Calculations on FePtAu$_{2}$ (space group P4mm) with r2SCAN meta-GGA yield a mean atomic volume of 15.8 Å³/atom.